{"formula": "Na6MgSe4", "sg": "P63mc", "xc": "r2SCAN+rVV10", "E_f [eV atom⁻¹]": -1.3}
{"formula": "KCuNb2S4", "sg": "R3m", "xc": "DFT-r2SCAN", "E_f [eV atom⁻¹]": -1.2}
{"formula": "Ti3SbN", "sg": "Pm-3m", "xc": "DFT-r2SCAN", "E_f [eV atom⁻¹]": -1.0}
{"formula": "NaTmO2", "sg": "C2/c", "xc": "DFT-r2SCAN", "E_f [eV atom⁻¹]": -3.2}
{"formula": "LiAlVO4", "sg": "Imma", "xc": "r2SCAN+U", "E_f [eV atom⁻¹]": -2.8}
{"formula": "Li2SiN2", "sg": "P4_2/nmc", "xc": "DFT-r2SCAN", "E_f [eV atom⁻¹]": -0.9}
{"formula": "YTiGe", "sg": "I4/mmm", "xc": "DFT-PBE", "E_f [eV atom⁻¹]": -0.7}
{"formula": "Ac2GeBr2", "sg": "R-3m", "xc": "r2SCAN+rVV10", "E_f [eV atom⁻¹]": -1.7}